Calculated properties

1. tetragonal AlKSe2 [I4/mcm]: HLE17 hole conductivity effective mass (directional harmonic mean) 1.563 m_0, median energy of optical excitations 6.992 eV
2. Mg2CdZn4O7 [R3m], -1.5% uniaxial strain along [0001]: r2SCAN hole conductivity effective mass (directional harmonic mean) 0.761 m_0, elastic strain energy 1.627 meV/atom, axial stress under uniaxial loading (tensile positive) -2.781 GPa